DFT results

When RbMgTlF4 in I4mm is calculated with r2SCAN meta-GGA (remark: without LO-TO splitting), the highest-frequency Γ mode without LO–TO splitting is 444 cm^-1.
We ran PET-OMAD-S (machine-learned potential) on Ge₄Ir₃Pt in P4/mmm (remark: without LO-TO splitting) and found that its highest-frequency Γ mode without LO–TO splitting is 238 cm^-1.